Calculated properties

| compound | space group | case | method | remark | result |
|---|---|---|---|---|---|
| vacancy-ordered double perovskite Rb₂SnCl₆ | - | (111) surface, 11.7 Å film | r2SCAN meta-GGA | - | surface energy 0.08 J/m2 |
| BiSbSTe₂ | R3m | atomically thin sheet, 2 layers | HSE06 hybrid DFT | - | calculated band gap 0.80 eV |
| TiGeSi | Fdd2 | (010) surface, 4.3 Å film | vdW-DF-cx | doubtful: it includes the strain energy of another functional's geometry | surface energy 1.90 J/m2 |
| LiSbO2 | P4mm | sheet, 2 layers | rev-vdW-DF2 | - | electron affinity 3.57 eV |
| CuSnO2 | P4mm | sheet, 3 layers | PBE+D3(BJ) | doubtful | cleavage energy 0.48 J/m2 |
| NaCl-type BaTe | - | point defect Sb_Te, 1 in 16 | r2SCAN meta-GGA | - | lattice constant a 7.067 Å; mean distance from the doped site to its 6 nearest neighbours 3.547 Å; change in volume per atom 0.110 % |
| GdBi2O4I | P4/mmm | - | DFT (PBEsol) | - | net moment 0.88 μB/atom |
| MnFeTi₂O₆ | R3 | neutral point defect v_Ti (site 2 of 2), 40-atom cell | DFT (PBEsol) | not the ground state | density of states within about 0.4 eV of the Fermi level 0.480 states/eV per atom; spin polarisation near the Fermi level -18.02 %; net spin moment of the cell 34.76 μB; largest spin moment on one atom 3.481 μB |